Ge(110) with a single hydrogen atom chemisorbed on each first-layer germanium atom, etch step (*Ge)(*GeH)GeBr2 + HBr(g) → (*Ge)GeBr3 + *GeH2 (HBr breaking the Ge-Ge chain bond; once the site has reacted with 1 HBr), 1.36 nm² cell
functional: r²SCAN+rVV10
remark: other bonds change too; so low a frequency is only rough
lower bound on the transition state's imaginary frequency: 79 cm-1

β-Si$_3$N$_4$(0001) surface with 6.0 NH$_2$ groups and 6.0 NH groups per nm², etch step (*N)2ZrF2 + HF(g) → (*N)ZrF3 + *NH (HF breaking the Zr-N back bond; once the site has reacted with 1 HF; Zr in place of the reacting Si atom; the site also has a dative bond to *NH; the site also has a dative bond to *NH2), 1.50 nm² cell
functional: r²SCAN+rVV10
remark: the saddle covers only a later part of the step; the saddle may be that of another motion; so low a frequency is only rough
lower bound on the transition state's imaginary frequency: 53 cm-1